crystal	space group	theory	remark	result
CNI	R3m	r²SCAN+D4	-	lattice energy 63.6 kJ/mol; lattice energy without the dispersion term 46.0 kJ/mol
HfNiBe	Pnma	PBEsol	-	density 10.53 g/cm³; states at Fermi level 0.62 per eV per atom
RbFeO2	I-42d	r2SCAN	-	magnetic moment 0.0 μB/atom
LiCoScF6	P312	r²SCAN+U	the magnetic order is undecided	largest atomic moment 2.65 μB; magnetisation 0.35 T; lead of parallel spins over the best other order 0.0 meV per magnetic atom
Rb7I5	R3m	HSE06	-	calculated least direct gap 0.47 eV
LaAuBiSb	P4/nmm	r2SCAN	-	formation energy -0.8 eV/atom
CsAgF4	C2/m	r2SCAN	-	formation energy -1.9 eV/atom
CsCuMn3S4	Ima2	PBE	-	calculated band gap 1.0 eV